Computed values

Compound  Symmetry  System  Theory  Remark  Result
CdZn2S3  Cc, monoclinic  -  TASK  -  calculated TASK band gap indirectness (E_dir − E_g) 0.00 eV
ZrSi2O6  C2/c, monoclinic  -  r2SCAN meta-GGA  -  bulk modulus B_0 87 GPa
Ge2TeSe  Pm, monoclinic  interstitial H atom (H_{i})  the study of a defect (r2SCAN+rVV10, against HSE06's band edges)  -  defect formation energy at mid-gap under the most favorable growth conditions 1.30 eV
Pr2ScNbO7  Imma, orthorhombic  -  HSE06 hybrid DFT  4f levels left out  calculated band gap 4.31 eV
Zr5CuBi3  P63/mcm  (10-10) surface  DFT (PBEsol)  -  surface energy γ 1.19 J/m²
NaGa(SeO4)2 (001)  C2/m, monoclinic  -  band alignment in G0W0 (on r2SCAN's bands)  -  E_vac − E_VBM (G0W0, lowest-energy surface) 8.30 eV; G0W0 electron affinity 2.20 eV
SrRhBi  Pnma, orthorhombic  -  r2SCAN meta-GGA  -  mean atomic volume 25.2 A^3/atom
telluronevskite (Bi3TeSe2)  P-3m1  temperature: 300  a constant relaxation time in r2SCAN with spin-orbit coupling  -  thermopower of the undoped material at 300 K -20 μV/K
Pd3Cu3Ga2  Pmmm, orthorhombic  -  r2SCAN meta-GGA  -  total magnetic moment per atom 0.00 μB/atom
Ag16CuHg8Sn7Se8S24  Cm, monoclinic  -  r2SCAN+rVV10  -  total magnetic moment per atom 0.00 μB/atom
Zr2WSi2  P4/mbm  -  r2SCAN meta-GGA  -  DFT-r2SCAN adsorption energy of atomic hydrogen -1.36 eV; DFT-r2SCAN adsorption energy of atomic sulfur -3.19 eV; r2SCAN adsorption energy of H relative to that of S 1.82 eV
Ca2Rh  Fm-3m  -  r2SCAN+rVV10  -  ΔH_f -0.20 eV atom⁻¹
Bi2GeTe4  R-3m, rhombohedral  elements: Bi and Te  r2SCAN meta-GGA  -  lowest Bi–Te antisite pair formation energy 1.36 eV
Hf4NbN5 (310)  I4/m, tetragonal  -  RPBE  -  E_ads(H) from RPBE -0.55 eV; E_ads(S) from RPBE -1.81 eV; hydrogen adsorption energy minus sulfur adsorption energy calculated with the RPBE functional 1.27 eV
thortveitite-type Ca2As2O7  -  -  r2SCAN+rVV10  -  crystallographic density D_x 3.63 g/cc; energy above the lowest-energy combination of other phases 21 meV per atom; atomisation energy per atom 5.08 eV atom⁻¹
Ga2AsS  P4/mmm  (210) surface  r2SCAN meta-GGA  -  E_vac − E_F 4.94 eV